Calculated properties

Within HSE06 on r2SCAN geometries, an O atom (neighbours Zn at 1.96 Å (which has 4 O), Zn at 1.97 Å (4 O), In at 2.06 Å (4 O); 2.31 Å from the defect) at interstitial H (charge -1; as H on metal; nearest metals In at 1.8 Å, Zn at 2.0 Å, In at 2.2 Å, In at 2.7 Å and Zn at 2.8 Å) in InGaZnO4 with an amorphous structure (remark: such values missed their lab check; a learned potential made the glass; usually not the lowest form at this charge) is found to have a ¹⁷O QCC (C_Q) of -5.00 MHz and a quadrupolar asymmetry parameter η_Q of 0.51.

An O atom (bonded to 1 In and 3 Zn at 1.94 to 2.28 Å) in amorphous In-Zn mixed oxide with a molar In-to-Zn ratio of 1:1 (no defects, quench #4) was studied in LAK on r2SCAN geometries (remark: such values missed their lab check; a learned potential made the glass), where its ¹⁷O QCC (C_Q) equals -1.51 MHz.

An O atom (bonded to 1 In and 3 Zn; 3.68 Å from the defect) at interstitial H (charge -1; as a hydroxyl; nearest metals In at 2.5 Å, In at 2.6 Å, Zn at 2.6 Å, Zn at 2.8 Å and In at 2.9 Å) in amorphous In-Ga-Zn-O (In:Ga:Zn = 1:1:2) was studied in DFT (r2SCAN) (remark: such values missed their lab check; a learned potential made the glass; metals trap two of the electrons, and in HSE06 such forms are almost never as stable as charge +1), where its ¹⁷O QCC (C_Q) equals 4.63 MHz and its quadrupolar asymmetry parameter η_Q equals 0.21.

Within HSE06 on r2SCAN geometries, an O atom (bonded to 1 In, 1 Ga and 1 Zn; 3.74 Å from the defect) at an O vacancy (charge +2; the missing O was bonded to 1 Ga and 2 Zn; nearest metals Zn at 2.0 Å, Ga at 2.1 Å, Zn at 2.3 Å, In at 3.5 Å and Ga at 3.6 Å) in amorphous In-Ga-Zn-O (In:Ga:Zn = 4:2:3) (remark: such values missed their lab check; a learned potential made the glass; the sign means little, as η is near 1) is found to have a ¹⁷O QCC (C_Q) of 5.07 MHz.